gaseous MoI(CO)2(NO) | ωB97X-D3(BJ) | dipole moment 0.59 D
the gas-phase ligand exchange MoO2I2 + SiH2Cl2 → MoO2ClI + SiH2ClI | ωB97X-D3(BJ) | reaction entropy at 298 K and 1 bar 14.3 J/(mol K) | zero-point contribution to the reaction enthalpy -0.5 kJ/mol
polar orthorhombic (Pca21) HfO2 with Al on 12.5% of the cation sites and compensating vacancies on 3.12% of the O sites, with the dopants filling adjacent cation planes in turn, normal to the polar phase's a axis, stress-free, Hf28Al4O62 cell | r2SCAN meta-GGA (remark: the polar phase is strongly distorted) | mean static permittivity (at fixed strain) 23.5 | static permittivity along the long axis a (at fixed strain) 17.9 | static permittivity along b (at fixed strain) 25.4 | static permittivity along the polar axis c (at fixed strain) 27.3
D022 Al₃Nb (I4/mmm) | RPBE | lattice constant a 3.876 Å | lattice constant c 8.683 Å [experiment: a = 3.841, c = 8.641 Å]
adsorbed O atom on suspended monolayer GeS with the puckered, black-phosphorus-like structure | dielectric-dependent range-separated hybrid r2SCAN (remark: the same atoms are lower as another defect; one charge is never the lowest in HSE06 (negative U); an unsure charge correction; a charge is only barely stable; such values missed their lab check) | transition level above valence band (+2/+1) 0.28 eV | transition level below conduction band (+2/+1) 3.18 eV | transition level relative to the vacuum level (+2/+1) -5.86 eV
NbRu intermetallic (P4/mmm), geometry optimized at the r²SCAN level | r2SCAN meta-GGA (remark: the lattice has imaginary phonons at 295 K in one or more functionals) | mean Fermi velocity 5.68 ×10⁵ m/s
gaseous RhCp2, name: bis(cyclopentadienyl)rhodium | ωB97M-V without VV10//ωB97X-D3(BJ) (remark: not checked against measurements) | mean static electronic polarizability 20.8 Å³
bare, unpassivated (110) RuAl, surface Ru atom (bonded to 6 Al and 4 Ru, and to C and Si of the adsorbate; 0.3 Å above the adsorbate-free surface's top heavy atom) beside reacted SiMe3F (split into C2H6FSi (on Ru) and CH3 (on Ru)), adsorption density 1.00 nm⁻² | PBEsol ΔSCF on r2SCAN+rVV10 geometries (remark: its lab check passed, but had no case like this; other products may be lower) | core-level Ru 3d5/2 binding-energy shift (relative to the substrate's own line) 0.43 eV
bare, unpassivated (101̄0) AlN, surface Al atom (bonded to 3 N, and to Ru of the adsorbate; 0.2 Å below the adsorbate-free surface's top heavy atom; one of 2 alike) beside intact adsorbed RuCp2, adsorption density 1.08 nm⁻² | r2SCAN ΔSCF on r2SCAN+rVV10 geometries (remark: its lab check passed, but had no case like this; partly dissociated, with a bond stretched by over 18%) | core-level Al 2p3/2 binding-energy shift (relative to the substrate's own line) 0.74 eV | initial-state part of the Al 2p3/2 shift (relative to the substrate's own line) 0.81 eV | final-state (screening) part of the Al 2p3/2 shift (relative to the substrate's own line) -0.07 eV
Ta at the coincidence interface of Ru(0001) with Ta-terminated WC-type TaN(0001), energetically preferred site, 1.01 nm² of interface per solute atom, 16:13 surface cells matched at 13.9°, mismatch strain of 2.2% and 2.2% taken up by TaN | r2SCAN meta-GGA (remark: an idealized interface, with no sites tried inside the TaN) | shortest Ta-Ru distance from the solute 2.62 Å | Bader charge of the Ta solute 1.41 e | Hirshfeld magnetic moment of the Ta solute 0.00 μB | Voronoi volume of the Ta solute 14.2 Å³
a-In–Ga–Zn–O with cation ratio In:Ga:Zn = 3:2:1, In atom (bonded to 6 O and 1 H; to 6 O without the defect; 2.40 Å from the defect) at an O vacancy holding two H (charge 0; as two H on metals; the missing O was bonded to 2 In and 1 Zn; nearest metals In at 2.0 Å, Zn at 2.3 Å, In at 2.4 Å, Ga at 2.8 Å and Ga at 3.4 Å) | LAK on r2SCAN geometries (remark: such values missed their lab check, which had only other elements; a learned potential made the glass) | quadrupole coupling C_Q of ¹¹⁵In 137 MHz
clean AlN(101̄0) surface, reaction Be (adatom) + Al (top layer) → Be (top layer) + Al (adatom) (incorporation of an adatom), 1.23 nm² surface cell | RPBE//r2SCAN+rVV10 (remark: not checked against measurements) | incorporation energy (negative if favourable) -0.77 eV
clean amorphous Al₂O₃, reaction Ru(EtCp)2 → Ru(EtCp)* + EtCp* (Ru(EtCp)2 = bis(ethylcyclopentadienyl)ruthenium), 1.11 nm² supercell, gas pressure 10 Pa | transition-state theory on ωB97M-V//r2SCAN+rVV10 (remark: r2SCAN+rVV10 missed its lab check on sticking probabilities; one patch of a glass that a learned potential made; the saddle covers only part of the step) | log10 of the reverse rate constant in s⁻¹ (250 °C) 8.6
gas-phase dissociative electron attachment e⁻ + Zr(NCO)(OMe)3 → Zr(OMe)3 + NCO⁻ | r2SCAN-D4//ωB97X-D3(BJ) (remark: not checked against measurements) | thermochemical threshold energy at 0 K 1.75 eV
W (110), bare, reaction RuCp2 → C10H9Ru* + H* (by C-H scission; RuCp2 = bis(cyclopentadienyl)ruthenium), 1.13 nm² supercell, gas pressure 10 Pa | transition-state theory on r2SCAN+rVV10 (remark: this method missed its lab check on sticking probabilities; crowded by its periodic images; the adsorbed molecule has a nearly broken bond; with estimated vibrations) | log10 of the net rate per site in s⁻¹, ignoring competing reactions (150 °C) 4.2 | log10 of the net rate per site in s⁻¹, ignoring competing reactions (250 °C) 4.2 | log10 of the net rate per site in s⁻¹, ignoring competing reactions (350 °C) 4.1 | log10 of the net rate per site in s⁻¹, ignoring competing reactions (450 °C) 4.1
(1,5-cyclooctadiene)dimethylplatinum adsorbed on bare Cu(111), molecular adsorbate, areal density 1.14 nm⁻² | rev-vdW-DF2 (remark: the same calculation in r2SCAN+rVV10 missed its lab check) | adsorption energy (negative if bound) -0.84 eV
wurtzite AlN alloyed with Sr and Sn at 8.33% and 8.33% of the cation sites, respectively, no applied stress, one SQS realization with cell contents Al₄₀Sr₄Sn₄N₄₈, uniformly poled (one domain) | r2SCAN+rVV10 | clamped-ion piezoelectric constant e33 -0.45 C/m² | internal-strain part of the piezoelectric constant e33 1.77 C/m² | clamped-ion elastic constant C33 420 GPa
the product complex of the gas-phase reaction Si(CH3)2(N(CH3)2)2 + Si(NH2)4 → Si(CH3)2(NH2)(N(CH3)2) + Si(NH2)3(N(CH3)2), singlet; second reactant: a molecular model of an amino group; surface modeled: silicon nitride | PW6B95-D3(BJ)//ωB97X-D3(BJ) (remark: not checked against measurements) | enthalpy at 298 K relative to the separated reactants -24.2 kJ/mol
the reaction Si3H8* + Br* → SiH3SiH2SiH2* + HBr* on Si-terminated tetragonal MoSi2(112) | harmonic transition-state theory on r2SCAN+rVV10//rev-vdW-DF2 (remark: the same calculation in rev-vdW-DF2 missed its lab check on barriers) | log10 of the forward rate constant in s⁻¹ (200 °C, per site at unit coverages) -0.8 | log10 of the forward rate constant in s⁻¹ (300 °C, per site at unit coverages) 1.4 | log10 of the forward rate constant in s⁻¹ (400 °C, per site at unit coverages) 3.0 | log10 of the backward rate constant in s⁻¹ (300 °C, per site at unit coverages) 7.0
V_In with 2 added H near the a-HfO₂/a-In₃GaZn₂O₈ interface, at a depth of 3.2 Å in amorphous In₃GaZn₂O₈ from interface 1 | HSE06 hybrid DFT (remark: one site in one model; not checked against measurements) | binding energy (positive if bound) relative to 2 separate atoms of interstitial H 6.3 Å into the amorphous In3GaZn2O8 (Fermi level at mid-gap of amorphous In3GaZn2O8) 0.91 eV | binding energy (positive if bound) relative to 2 separate atoms of interstitial H 6.3 Å into the amorphous In3GaZn2O8 (Fermi level at the CBM of amorphous In3GaZn2O8) 2.12 eV
reaction Al(MeCp)(CH3)* → Al(CH3)* + (MeCp)* on Al/Sc-terminated Al3Sc(111) | optB88-vdW//rev-vdW-DF2 (remark: this method puts whole depositions too far uphill) | reaction energy (each species adsorbed separately) -0.81 eV
tetragonal BaTiO3 (P4mm), Sb on Ba's site | HSE06 hybrid DFT (remark: the perfect host is probably unstable at 0 K; this charge state isn't settled) | distance from the Sb atom to its nearest neighbour, O (charge +3) 1.97 Å | displacement of the Sb atom from the lattice site (charge +3) 0.97 Å | distance from the Sb atom to its nearest neighbour, O (charge +1) 2.11 Å | displacement of the Sb atom from the lattice site (charge +1) 0.76 Å
amorphous InGaZnO₄ with a low mass density of 4.75 g cm⁻³, O atom (bonded to 2 In, 1 Ga and 1 Zn; 3.06 Å from the defect) at interstitial H (charge -1; as a hydroxyl; nearest metals Ga at 2.4 Å, In at 2.5 Å, In at 2.6 Å, In at 2.8 Å and Ga at 3.0 Å) | LAK on r2SCAN geometries (remark: such values missed their lab check; a learned potential made the glass; it may ionize in a larger cell; metals trap two of the electrons, and in HSE06 such forms are almost never as stable as charge +1) | quadrupole coupling C_Q of ¹⁷O 1.74 MHz
bixbyite-phase In₂O₃ (111) surface after fluorination (3.4 × 10¹⁴ bridging F atoms/cm²), surface F atom (bonded to 2 In; 0.3 Å below the surface's top heavy atom; one of 3 alike) | HSE06 ΔSCF on r2SCAN+rVV10 geometries (remark: its lab check passed, but had no case like this) | core-level F 1s binding energy (from the vacuum level, calibrated to one measured line) 690.33 eV